C₃H₇N₃O₃S (#14)
functional: r²SCAN+rVV10
mean Bader basin volume V_Bader of C: 9.5 Å^3
mean Bader basin volume V_Bader of H: 4.4 Å^3
mean Bader basin volume V_Bader of O: 17.2 Å^3
mean Bader basin volume V_Bader of N: 14.5 Å^3
mean Bader basin volume V_Bader of S: 5.1 Å^3

K₂CO₃ (#194)
functional: r²SCAN shifted to the HSE06 gap
E_onset (direct absorption, α = 1/μm): 6.89 eV
computed E_onset − E_g: 1.66 eV
E_onset (direct absorption, α = 10/μm): 8.34 eV
direct absorption coefficient at 589 nm: 0.00 per μm
ideal solar cell efficiency for a 0.5 μm thick absorber with direct absorption only: 0.0 %